First-principles data

Task: estimate the r2SCAN+rVV10 result for the reaction GaCH3(g) + H* → GaH(CH3)* (insertion in a surface bond) at a surface Sn atom next to Ge on hydrogen-terminated Ge(001)-2×1 surface (lateral cell area of 2.56 nm²).
Answer: formed Ga-Sn bond length in the final state (FS) 2.61 Å and formed Ga-H bond length in the final state (FS) 1.55 Å